Calculated properties

Within HSE, the Li interstitial next to a Mg dopant on a Hf site in baddeleyite-type hafnium(IV) oxide (charge 0, spin 1/2, about C1 symmetry, nucleus: Hf with 7 O at 2.03 to 2.23 Å, 2.18 Å from the atom with the most spin) (remark: this charge is never the stable one; the isotropic part lacks core polarization) is found to have a Hf-177 isotropic HFCC of -17.2 MHz and a ¹⁷⁷Hf anisotropic hyperfine parameter b (A∥ = a + 2b) of -0.75 MHz.